{"formula": "clean monoclinic HfO₂(1̄11) surface", "case": "surface O atom (bonded to 2 Hf, and to Si of the adsorbate; level with the adsorbate-free surface's top heavy atom) beside intact adsorbed trisilylamine, coverage 0.76 per nm²", "xc": "r2SCAN on r2SCAN+rVV10 geometries", "remark": "at best metastable, as a reacted form is lower", "Bader atomic charge q(O) in the electronic ground state [e]": -1.47, "net Bader charge of the core-ionized oxygen atom, core-hole charge included [e]": -0.88}
{"formula": "hydroxylated monoclinic (1̄11) ZrO₂ with surface densities of 2.3 × 10¹⁴ cm⁻² terminal OH, 2.3 × 10¹⁴ cm⁻² bridging OH and 2.3 × 10¹⁴ cm⁻² H₂O", "case": "surface O atom (bonded to H and Zr, and to In of the adsorbate; accepting an H bond from O; 0.3 Å below the adsorbate-free surface's top heavy atom) beside the adsorbed product of the step O-H* + InMe3 → O-InMe2* + CH4, coverage 0.75 per nm²", "xc": "r2SCAN on r2SCAN+rVV10 geometries", "remark": "the product may have lower forms", "Bader atomic charge q(O) in the electronic ground state [e]": -1.31, "net Bader charge of the core-ionized oxygen atom, core-hole charge included [e]": -0.85}